Computed values

* In3SbTe2 in C2/m: DFT-PBEsol average volume per atom 28 A^3/atom
* TiSn3SSe7 in P3m1: TASK electron effective mass 0.89 mₑ
* Hf5Ga2C3 in R-3m, at 8 GPa: DFT-r2SCAN a-axis lattice constant 3.241 Å, cell length c 48.82 Å, crystal density 11.98 g cm⁻³, mean nearest-neighbour (NN) spacing 2.362 Å, shortest C nearest-neighbour distance 2.208 Å, distance from C to its farthest first-shell neighbor 2.321 Å
* Mg2LiNi in P4/mmm: DFT (LDA) softest optical mode frequency at q = 0 (negative if unstable) 86.65 cm⁻¹